r²SCAN-D4//ωB97X-D3(BJ) run on gas-phase ion-pair formation e⁻ + MgCl(OiPr) → Mg(OiPr)⁺ (rearranged) + Cl⁻ + e⁻ (remark: not checked against measurements) finished: thermochemical threshold energy at 0 K = 8.28 eV
PBE0-D3(BJ)//ωB97X-D3(BJ) run on formation of the SeBr2⁺/O⁻ ion pair in electron collisions with free SeOBr2 molecules (remark: not checked against measurements) finished: thermochemical threshold energy at 0 K = 10.97 eV
CCSD(T)//ωB97X-D3(BJ) run on dissociative (e, 2e) ionization of an isolated SnH2(PH3) molecule into free PH3 and the loosely bound complex SnH2⁺ (remark: not checked against measurements) finished: thermochemical threshold energy at 0 K = 8.32 eV
ωB97M-V//ωB97X-D3(BJ) run on gas-phase negative ion formation via e⁻ + MgI(NH2) → Mg(NH2) + I⁻ (remark: not checked against measurements) finished: thermochemical threshold energy at 0 K = 0.60 eV
CCSD(T)//ωB97X-D3(BJ) run on gas-phase dissociative ionization e⁻ + Hf(OMe)2 → Hf(OMe) + OCH3⁺ (rearranged) + 2 e⁻ (remark: not checked against measurements) finished: thermochemical threshold energy at 0 K = 12.41 eV
PBE0-D3(BJ)//ωB97X-D3(BJ) run on the gas-phase dissociative electron attachment e⁻ + SiEt(NMe2)2 → Si(NMe2)2 + C2H5⁻ (remark: not checked against measurements) finished: thermochemical threshold energy at 0 K = 2.05 eV
ωB97M-V//ωB97X-D3(BJ) run on the gas-phase dissociative electron attachment e⁻ + RuClBr2 → RuClBr⁻ + Br (remark: not checked against measurements) finished: thermochemical threshold energy at 0 K = -1.07 eV
ωB97M-V//ωB97X-D3(BJ) run on dissociative attachment process e + WO2Cl → O + WOCl⁻ in the gas phase (remark: not checked against measurements; a ground state's spin is unsure) finished: thermochemical threshold energy at 0 K = 5.02 eV